First-principles data

[MACE-MPA-0 (machine-learned potential)] Sr4ZnCdSn4O2S12 in P-4: lowest ω_opt(Γ) (< 0 if imaginary) = 51.69 cm^-1